First-principles data

Cu1 O8 W2 Y1 in No. 13 by HSE06, on the structure from r²SCAN0, of the electrons alone, at long wavelengths -> n_HSE06 2.152, HSE06 birefringence 0.215